Simulation summary

We ran HSE06 on ordered Mg$_{0.5}$Zn$_{0.25}$Hg$_{0.25}$F [P2/m] (remark: doubtful: it includes the strain energy of another functional's geometry) and found that its formation energy referenced to the R-3m phases of MgHgF$_2$ and MgZnF$_2$ is -4.871 meV/atom.
When Mg4ZnHg3F8 [R-3m] is calculated with r²SCAN (remark: doubtful: the cell and its end members may not have kept one structure), the formation energy referenced to the R-3m phases of MgHgF$_2$ and MgZnF$_2$ is 1.671 meV/atom.